Computed values

[DFT (PBE)] monoclinic ordered Ba1.5Sr0.5OI2 (space group No. 8): volume = 36.6 Å³ per atom
[SevenNet-0+D3(BJ) (machine-learned potential)] orthorhombic ordered Sn0.5Si0.5O2 (space group No. 65), neutral vacancy on the oxygen sublattice (V_O) (3-fold site), 24 atoms per supercell, pure elements as reference: formation energy = 4.51 eV
[r2SCAN meta-GGA] CsCl-type RuSi (space group Pm-3m), (110) surface, 10.2 Å film: work function = 4.99 eV
[PBE+D3(BJ)] brucite-type H2ZnO2, isolated sheet, 3-layer: ionization energy = 3.85 eV
[DFT (PBE)] cubic ordered Zn0.75Cd0.25O (space group No. 221): elastic Debye temperature = 415.1 K
[DFT (PBEsol)] rhombohedral MnS (space group No. 166), neutral oxygen interstitial defect (O_i), 28-site supercell: largest shift of a host atom = 0.683 Å
[r²SCAN+SOC] rhombohedral ordered Hf0.6Zr0.4N (space group No. 166): density of states within about 0.4 eV of the Fermi level = 0.317 states/eV per atom
[DFT (PBE)] hexagonal La2ScFeO6(11-20) surface (space group No. 187), thickness t = 7.6 Å (remark: not the ground state): electron affinity = 2.94 eV
[HSE06 hybrid DFT] ZrO2, (001) slab, ~8 Å thick, outermost O replaced by S: calculated band gap = 2.45 eV
[HSE06 hybrid DFT] trigonal Cd2AsCl(11-20) surface (space group No. 156), thickness t = 4.5 Å: calculated smallest direct gap = 2.805 eV
[PBEsol+D3] trigonal CdZn2SSe2(11-20) surface (space group No. 156), thickness t = 8.1 Å: ionization energy = 5.79 eV
[DFT (PBEsol)] rhombohedral ScAl (space group No. 166): resistivity times mean free path, ρλ (along c) = 19.98 10⁻¹⁶ Ω m²
[PBE+D3(BJ)] wurtzite ZnO(10-10) surface, thickness t = 5.7 Å (remark: doubtful: it includes the strain energy of another functional's geometry): surface energy = 1.04 J/m²
[PBE+D3(BJ)] monoclinic ordered W0.5Mo0.5SSe (space group No. 8), isolated sheet, 1 monolayer: ionization energy = 5.43 eV
[r2SCAN meta-GGA] cubic MnCr2O4 (space group No. 216): largest spin moment on one atom = 3.932 μB
[HSE06 hybrid DFT] CdCl2-type CdBr2 (space group R-3m), sheet, 2 layers: electron affinity = 3.75 eV